Computed values

RPBE on rescaled r2SCAN geometries run on MoSi2 (moly disilicide) (I4/mmm, No. 139), cleavage fracture on a (001) plane decorated with Re_Mo substitutional defects, C11b structure, 2.44 Re per nm² or 1 per 4 primitive cells of the plane, neutral cell, cut between atomic planes 1.33 Å apart, with Si outermost on both sides (remark: not checked against measurements) finished: E_seg per Re atom (bulk → relaxed cleavage surface, negative values weaken cohesion) = -0.18 eV, change in relaxed work of separation ΔW_sep/W_sep,0 relative to the pure crystal = -1.6 %, ideal work of separation to form two relaxed surfaces = 4.28 J m⁻²